First-principles data

## monoclinic HfO₂, Hᵢ–Y(Hf) center, charge -1, spin 1/2, about C1 symmetry, nucleus: Hf with 7 O at 2.12 to 2.24 Å and 1 H at 2.33 Å, with the most spin
HSE results
remark: hardly checked against measurements for such a metal; this charge is never the stable one; the orbital term is left out, and may be large; the isotropic part lacks core polarization
smallest-magnitude principal value of the ¹⁷⁷Hf hyperfine tensor: -0.19 MHz
¹⁷⁷Hf principal hyperfine coupling constant (middle by magnitude): -18.1 MHz
largest-magnitude principal value of the ¹⁷⁷Hf hyperfine tensor: -26.9 MHz

## amorphous phase of TiO₂, reaction Ti-O + HCl → Ti-Cl + H-O of one molecule with one Ti-O bond, post-reaction structure, one 1.92 Å bond selected for a low transition state, 5 O on the attacked Ti, 3 Ti on the leaving O, angles to that bond at O of 101° and 131°
r²SCAN+rVV10 results
remark: a learned potential made the glass; other bonds change too; the attacked bond doesn't fully break
net charge on the attacked Ti by Bader partitioning: 2.25 e
Bader charge on the leaving O atom: -1.32 e
Bader charge of the chlorine from the molecule: -0.65 e
q_Bader(transferred H): 0.64 e